First-principles data

Formula; Space group; Case; Theory; Remark; Result
Cl1 H1 Pb1; P6₃/mmc; -; r²SCAN; doubtful; density of states within about 0.2 eV of the Fermi level 0.074 states/eV per atom
AgFeAs (silver iron arsenide); P4/nmm; -; GGA-PBE; doubtful; density of states within about 0.2 eV of the Fermi level 0.439 states/eV per atom
TiSi (titanium silicide); -; (010) slab, thickness ≈ 7 Å, Cu substituted for the outermost Si; GGA-PBE; -; "density of states within about 0.2 eV of the Fermi level 1.106 states/eV per atom; spin polarisation near the Fermi level -2.77 %; largest spin moment on one atom 0.129 μB"
Fe-Ni compound Fe₃Ni₂; R-3m; (0001) face, slab thickness = 4.1 Å; GGA-PBE; -; "density of states within about 0.2 eV of the Fermi level 1.182 states/eV per atom; spin polarisation near the Fermi level -77.31 %; largest spin moment on one atom 2.760 μB"
body-centered cubic K; -; (111) face, slab thickness = 16.6 Å; r²SCAN; doubtful: the k-mesh, or the interpolation on it, may be too coarse; density of states within about 0.2 eV of the Fermi level 0.864 states/eV per atom
2H-Ag; -; (0001) face, slab thickness = 4.8 Å; SCC-DFTB (tight binding); -; density of states within about 0.2 eV of the Fermi level 0.348 states/eV per atom
Au-Pd-Zn compound AuPdZn₂; Fm-3m; -; GGA-PBE; -; "density of states within about 0.2 eV of the Fermi level 0.319 states/eV per atom; mean Fermi velocity 11.25 10⁵ m/s"
MoPt2; -; (001) film, about 12 Å thick, with Ag for the outermost Pt; GGA-PBE; -; density of states within about 0.2 eV of the Fermi level 0.754 states/eV per atom